Simulation summary

monoclinic Pd5Ge in C2/m, Pd-site Ag (next to 2 Ge and 9 Pd), 1/30 substitution by r²SCAN → lattice constant a 5.531 Å, lattice constant b 7.738 Å, lattice constant c 8.501 Å, mean distance from the doped site to its 11 nearest neighbours 2.812 Å, change in volume per atom 0.544 %
monoclinic AlCu2TeSe2 in Cm, Te-site N, 1/6 substitution by r²SCAN → lattice constant a 6.786 Å, lattice constant b 11.73 Å, lattice constant c 6.577 Å, mean distance from the doped site to its 4 nearest neighbours 1.927 Å, change in volume per atom -4.952 %
triclinic Hg10SSeTe8 in P1, Te-site Bi (site 7 of 8), 1/16 substitution by r²SCAN → lattice constant a 4.564 Å, lattice constant b 7.925 Å, lattice constant c 18.97 Å, mean distance from the doped site to its 4 nearest neighbours 2.828 Å, change in volume per atom 0.221 %
monoclinic Ca4O3F2 in C2/m, O-site S (6-fold site), 1/9 substitution by HSE06 → lattice constant a 11.74 Å, lattice constant b 3.419 Å, lattice constant c 8.715 Å, mean distance from the doped site to its 6 nearest neighbours 2.652 Å, change in volume per atom 4.972 %
In3AlN4 in R-3m by r²SCAN → lattice constant a 3.184 Å, lattice constant c 31.49 Å, density 7.701 g/cm³, mean distance to the nearest neighbour 2.235 Å, shortest distance between two atoms 2.142 Å
Sc3Pt2Au in P4/mmm, Cu substituting for Pt, 1 in 8 by r²SCAN → lattice constant a 3.294 Å, lattice constant c 10.07 Å, mean distance from the doped site to its 8 nearest neighbours 2.840 Å, change in volume per atom -0.359 %
cubic GaSc3 in Pm-3m, Ga-site Si, Si doping level: 25% by r²SCAN → lattice constant a 4.356 Å, mean distance from the doped site to its 12 nearest neighbours 3.036 Å, change in volume per atom -1.355 %
Mg3Al13 in Amm2 by r²SCAN → lattice constant a 8.133 Å, lattice constant b 8.175 Å, lattice constant c 8.169 Å